DFT results

Formula  Symmetry  System  Functional  Remark  Result
aqueous scission of the aluminum–nitrogen bond in AlCl₂(H₂O)-NHAl(OH)₂(H₂O) (a molecular model for AlN) by HF in the presence of H₃O⁺  -  3 extra explicit H2O, [preassociated etchant] = 1 M, via initial coordination of the entering group to the metal  PBE0-D3(BJ)/SMD//B3LYP-D4  this method missed its lab check; the metal has fewer neighbors than in many solids, so may react far more easily than its film; the metal may hold too few waters; ωB97M-V's barriers on metals are below measured ones; forms with a further bridge, which can be much lower, were left out  largest free energy barrier at 25 °C measured from the reactants or any preceding minimum 53.3 kJ/mol; log10 of the reaction rate per bond in 1/s from the Eyring equation at 25 °C with the preassociated etchant complex at 1 M 3.5
amorphous InGaO_x (In/Ga = 1/2)  -  O atom (bonded to 3 Ga; 3.32 Å from the defect) at interstitial H (charge +1; as a hydroxyl; nearest metals Ga at 2.5 Å, Ga at 2.6 Å, Ga at 2.8 Å, Ga at 2.9 Å and In at 3.1 Å)  LAK on r2SCAN geometries  such values missed their lab check; a learned potential made the glass; includes a lasting rearrangement of the glass  ¹⁷O NMR quadrupolar coupling parameter C_Q 5.64 MHz
reaction IrCl* → Ir* + Cl* on Al/Ir-terminated IrAl(110) precovered with 6.8 Al(CH3) per nm²  -  A = 1.02 nm²  harmonic transition-state theory on optB88-vdW//rev-vdW-DF2  the same calculation in rev-vdW-DF2 missed its lab check on clean surfaces' barriers; the layer rearranges into a higher form than its reference, and a lower one may exist; an adsorbed state may be short-lived; only an estimate, as no saddle converged  lg(k_rev/s⁻¹) at 300 °C, site-normalised, unit coverages 12.1
amorphous HfO₂ film surface carrying 6.7 fluorine atoms per nm²  -  ligand transfer F* + BBr3 → Br* + BFBr2, which hands Br to a top Hf atom (originally bonded to 5 F and 1 O), cell area 1.19 nm²  HSE06-D3(BJ)//r2SCAN+rVV10  r2SCAN+rVV10 missed its lab check on barriers; a more strongly bound state lies off this path; no saddle was found; one patch of a glass that a learned potential made; the surface is metastable, as it has a lower form  max_(i<j) (Ej − Ei) along the reaction path, including desorption 1.01 eV
cassiterite (tin dioxide)  -  defect pair of substitutional gallium on the tin site and an interstitial hydrogen atom (Ga_Sn–Hᵢ), charge +1, spin 1/2, about C1 symmetry, nucleus: Ga with 6 O at 1.88 to 2.25 Å, part of the defect, 2.25 Å from the atom with the most spin  PBEsol on HSE06 geometries  the isotropic part lacks core polarization  isotropic hf interaction constant a of ⁶⁹Ga -27.0 MHz; anisotropic part (A∥ − a_iso)/2 of the ⁶⁹Ga hyperfine interaction 0.26 MHz
Sr-Zr co-doped h-BN-like GaN (4.17% Sr, 4.17% Zr of cation sites), constrained to be planar  -  zero pressure, one Ga₄₄Sr₂Zr₂N₄₈ SQS  DFT-LDA  not checked against measurements  relative energy with respect to the wurtzite phase 418.3 meV per formula unit
beta-gallium oxide  C2/m, No. 12  substitutional chromium on the gallium site (Cr_Ga), charge +3, on the Ga site with 4 O at 1.84 to 1.87 Å, atom: Ga with 4 O at 1.81 to 1.98 Å, 3.1 Å from the defect  r2SCAN ΔSCF  such values missed their lab check, which had only other elements  Ga 2p binding energy shift with respect to the corresponding site in the pristine bulk 1.35 eV; Ga 2p binding energy minus its site-averaged value in the defect-free lattice 1.40 eV; initial-state contribution to the Ga 2p core-level shift relative to the same site in the perfect crystal 1.45 eV; final-state contribution to the Ga 2p core-level shift relative to the same site in the perfect crystal -0.10 eV
interstitial O near the interface of amorphous HfO2 on amorphous InGa3Zn2O8  -  1.1 Å into the amorphous InGa3Zn2O8 from interface 1, bonded to 1 Hf + 1 O at charge +2, bonded to 1 Ga + 1 Hf + 1 In at charge -2  HISS  one site in one model; a metastable level in HSE06; includes a wider rearrangement of the stack; not converged with the cell's size; the same calculation in HSE06 missed its lab check  (-1/-2) charge transition level above the a-InGa₃Zn₂O₈ VBM 1.65 eV
H elimination from adsorbed cyclo[C(CH₃)CH₂CH₂CH₂CH] to cyclo[C(CH₃)CH₂CH₂CHCH]* and H* on the D0₂₃-ZrAl₃(110) surface terminated by Al  -  -  rev-vdW-DF2  -  C-H bond length in the transition state (breaking bond) 1.53 Å; absolute value of the transition-state imaginary frequency, frozen slab 1050 cm-1; Bader charge on the adsorbate in the transition state (net) -1.41 e; ZPE correction to the forward barrier -0.17 eV
reaction Ru(Me-amd)2(CO)2* → Ru(Me-amd)2(CO)* + CO* on Ru(0001) precovered with 15.7 Zn per nm²  -  1.59 nm² cell, Me-amd: N,N'-dimethylacetamidinate  RPBE//rev-vdW-DF2  the reactant is unbound in this method, so this means little  activation barrier relative to the adsorbed reactant 2.65 eV
amorphous InGaO_x (In/Ga = 1/5)  -  Ga atom (bonded to 4 O; to 5 O without the defect; 2.24 Å from the defect) at an O vacancy holding one H (charge -1; as H on metal; the missing O was bonded to 1 In and 2 Ga; nearest metals Ga at 1.6 Å, In at 1.7 Å, Ga at 2.2 Å, Ga at 3.3 Å and In at 3.4 Å)  HSE06 on r2SCAN geometries  such values missed their lab check; a learned potential made the glass; metals trap two of the electrons, and in HSE06 such forms are almost never as stable as charge +1; includes a lasting rearrangement of the glass  C_Q (e²qQ/h) of ⁷¹Ga 25.8 MHz
bare (1̄11) surface of monoclinic ZrO₂  -  surface Zr atom (bonded to 5 O, and to O of the adsorbate; 1.1 Å below the adsorbate-free surface's top heavy atom) beside intact adsorbed CF3COOH, surface coverage 0.75 nm⁻²  HSE06 ΔSCF on r2SCAN+rVV10 geometries  its lab check passed, but had no case like this; its calibration, in a metal, may not carry over; at best metastable, as a reacted form is lower; a bond of the surface opens; less sure for a transition metal in a compound  Zr 3d5/2 binding energy (referenced to the vacuum level of the adsorbate-free surface, calibrated to one measured line) 186.71 eV
adsorbate-free AlN(101̄0)  -  ordered monolayer of the phosphonic acid C6H2F5O3P (R-PO(OH)2 → RPO3H* + H*, R = pentafluorophenyl, H* on a surface anion), Γ = 2.59 molecules nm⁻², 2/cell  BEEF-vdW on rev-vdW-DF2 geometries  not checked against measurements; protons moved, so the layer isn't quite the equation's product  per-molecule reaction energy ΔEr (from the uncoated surface and gaseous reactant, ΔEr < 0 favorable) -6.50 eV
oxygen vacancy (V_O) close to the interface between amorphous HfO₂ and amorphous SiO₂ (model 2)  -  2.6 Å into the amorphous HfO2 from interface 1, total charge 0, reaction: the O vacancy + H2 → 2 H on its cations  HSE06 + transition-state theory with a kT/h prefactor  one path at one site in one model; not checked against measurements  log10(k_forward [s⁻¹]), ZPE included, at 125 °C 5.8; log10(k_forward [s⁻¹]), ZPE included, at 400 °C 9.0
aqueous conversion of [Mn(C2HO4)(H2O)4]⁺ (octahedral, sextet, ligand bound by 2 carboxyl O, protonated at carboxyl O) to [Mn(C2HO4)(H2O)5]⁺ (octahedral, sextet, ligand bound by 1 carboxyl O, protonated at carboxyl O)  -  balanced by liquid water; ligand, in any protonation state: oxalate  LC-ωPBE-D3(BJ)/SMD//B3LYP-D4 with no outer waters  not checked against measurements  ΔG° at 25 °C 8.1 kJ/mol
H-elimination step cyclo[CH₂CH₂CH₂CH₂CH]* → cyclo[CH₂CH₂CH₂CHCH]* + H* on a HfN(100) slab with Hf/N termination  -  -  optB88-vdW//rev-vdW-DF2  not checked against measurements  energy change of the surface reaction, each species adsorbed on its own 0.05 eV
interstitial O₂ molecule in a-InGaZnO of composition In:Ga:Zn = 2:1:2  -  average over sites adjacent to voids  DD-PBE0 + transition-state theory with r2SCAN prefactors  a learned potential made the glass; not checked against measurements; it may sooner change its charge at most sites; a lower hop is often missed; one hop doesn't show how mobile it is  log₁₀(k/s⁻¹) of the lowest-barrier O₂ migration hop at 100 °C, q = 0 -6.4; log₁₀(k/s⁻¹) of the lowest-barrier O₂ migration hop at 250 °C, q = 0 -1.2; log₁₀(k/s⁻¹) of the lowest-barrier O₂ migration hop at 400 °C, q = 0 1.7
amorphous InZnO_x (In/Zn = 2/1)  -  O atom (neighbours Zn at 1.94 Å (which has 4 O), In at 2.11 Å (6 O), In at 2.15 Å (5 O)), melt-quench model no. 3, without defects, 1 eV smearing, energy calibration from the experimental ZnO peak position  r2SCAN with half a core hole  such values missed their lab check; a learned potential made the glass  oxygen K-edge photoabsorption onset (defined by σ reaching 0.25 Mb) 530.83 eV; E_centroid (O K-edge XAS, 528–548 eV) 538.33 eV; O K-edge NEXAFS peak position (1st of 2) 533.3 eV; O K-edge photoabsorption peak location (no. 2 of 2) 537.6 eV
Mo(110) surface with a 1/2 ML (2×1) oxygen overlayer in threefold sites  -  C atom (bonded to H and 2 C, and to Mo of the surface) of intact adsorbed (benzene)(1,3-cyclohexadiene)ruthenium, surface coverage 0.89 nm⁻²  r2SCAN ΔSCF on r2SCAN+rVV10 geometries  not checked against measurements; partly dissociated, with a bond stretched by over 18%; at best metastable, as a reacted form is lower  core-level C 1s binding-energy shift (relative to C bonded to H, 2 C and Ru in gaseous Ru(C6H6)(chd), a mean over 6 such atoms, after adding the adsorbate-free surface's work function) -1.32 eV; initial-state part of the C 1s shift (relative to C bonded to H, 2 C and Ru in gaseous Ru(C6H6)(chd), a mean over 6 such atoms, after adding the adsorbate-free surface's work function) 1.24 eV; final-state (screening) part of the C 1s shift (relative to C bonded to H, 2 C and Ru in gaseous Ru(C6H6)(chd), a mean over 6 such atoms, after adding the adsorbate-free surface's work function) -2.56 eV
bare Ge(100), with buckled dimers (p(2×2))  -  C atom (bonded to 3 C) of intact adsorbed Pt(MeCp)Me3, coverage 0.78 per nm²  r2SCAN ΔSCF on r2SCAN+rVV10 geometries  not checked against measurements; partly dissociated, with a bond stretched by over 18%; at best metastable, as a reacted form is lower; less sure, as electrons probably drifted into a level that the hole pulls down  core-level C 1s binding-energy shift (relative to C bonded to 3 C and Pt in gaseous Pt(MeCp)Me3) -1.25 eV; final-state (screening) part of the C 1s shift (relative to C bonded to 3 C and Pt in gaseous Pt(MeCp)Me3) -1.68 eV
the reaction CoH(PF3)4* → Co(PF3)4* + H* on Co/Si-terminated CoSi(100) precovered with 5.1 P per nm²  -  1.56 nm² cell  optB88-vdW//rev-vdW-DF2  the same calculation in rev-vdW-DF2 missed its lab check on clean surfaces' barriers  activation barrier relative to the adsorbed reactant 0.91 eV; TS energy vs. gas-phase reactant 0.15 eV
clean Si(100)-p(2×2) with buckled dimers  -  one impact of a neutral 25 eV Ar atom, at 30° polar incidence onto a 0 K slab, trajectory passing 0.69 Å from Si at the top and 1.27 Å from Si 1.4 Å lower, depths measured from the host's highest atom, positive downward, negative above  r2SCAN molecular dynamics  one trajectory, not a mean  depth of the impinging particle after 1.2 fs of simulation time -2.94 Å; depth of the impinging particle after 7.1 fs of simulation time -2.38 Å; depth of the impinging particle after 13.1 fs of simulation time -1.82 Å; depth of the impinging particle after 19.2 fs of simulation time -1.26 Å; depth of the impinging particle after 26.3 fs of simulation time -0.70 Å; depth of the impinging particle after 37.7 fs of simulation time -0.17 Å
W_Ti at the coincidence-site interface between C54 TiSi₂(001) and bilayer graphene  -  one solute atom per 0.59 nm² of interface, 1:4 surface-cell coincidence, in-plane rotation of 0.1°, in-plane strains of -2.8% and -3.4% in the graphene, a the shortest and c the longest lattice vector  rev-vdW-DF2  the same calculation in r2SCAN missed its lab check; an idealized interface, with no sites tried inside the graphene; the fracture surfaces are metastable  change in ideal work of separation per segregant atom, Rice-Wang thermodynamic model, segregant on the TiSi₂ fracture surface (negative if embrittling) -0.12 eV
initially bare W(110), then modified (added H: 10.6 per nm²)  -  recoil ejection of W from the surface, kick along the outward normal to the W atom, which has 10 W-W and 3 W-H bonds to the surface and lies 1.06 Å below the highest atom, 0.85 nm² cell at 0 K, one trajectory after a recoil of 11.64 eV  r2SCAN molecular dynamics  -  restoring force on the tungsten atom at t = 16.19 fs 3.79 eV/Å; restoring force on the tungsten atom at t = 31.59 fs 3.54 eV/Å; restoring force on the tungsten atom at t = 48.81 fs 3.56 eV/Å; restoring force on the tungsten atom at t = 70.35 fs 3.83 eV/Å; restoring force on the tungsten atom at t = 94.55 fs 2.51 eV/Å; restoring force on the tungsten atom at t = 125.14 fs 1.86 eV/Å